When Ba4 Ga2 Lu1 O10 Y1 (P1̄) is calculated with r2SCAN, the shear modulus μ is 46 GPa and the Young's modulus E is 117 GPa. We ran r2SCAN+rVV10 on the strontium mercury niobium oxide Sr₂Hg₄Nb₃O₁₀ (Cmmm) and found that its photon-energy span of the optically clear window above the lowest-lying plasmon mode is 0.00 eV, its hyperbolic bandwidth is 0.31 eV, its chroma in the L*a*b* color space is 21, its CIE 1976 lightness (L*) is 67, its CIELAB a* is -8 and its b* component in CIE L*a*b* color space is 20. When O1 S1 Sb2 Se1 (P2₁/m) is calculated with HSE06+D3, the ρ_calc is 5.87 g/cm³ and the energy above the convex hull of competing phases is 52 meV/atom. When F6 Mg1 Si1 (R3̄) (temperature: 300) is calculated with r2SCAN, the lattice contribution to the c-axis thermal conductivity at 300 K from Boltzmann transport theory at the r2SCAN level is 9.49 W/m-K.